formula	symmetry	case	method	remark	result
wurtzite ZnO	P63mc	Ag on Zn's site next to N on O's site, charge +1, spin 1/2, about Cs symmetry	r²SCAN on HSE06 geometries	this charge is never the stable one; the ground state is unsure	total net spin on silver atoms 0.00 electrons; total net spin on nitrogen atoms 0.83 electrons; total net spin on oxygen atoms 0.26 electrons; total net spin on zinc atoms -0.08 electrons
C (carbon)	#227	silver at a substitutional site (Ag_C), Q = -2, S = 1/2, point group ~Cs	PBEsol on HSE06 geometries	-	total net spin on silver atoms 0.21 electrons; total net spin on carbon atoms 0.79 electrons
rutile germania	#136	silver substitutional on germanium (Ag_Ge), -1 charge state, total spin 1, close to D2h	r²SCAN on HSE06 geometries	-	total net spin on silver atoms 0.90 electrons; total net spin on germanium atoms 0.02 electrons; total net spin on oxygen atoms 1.09 electrons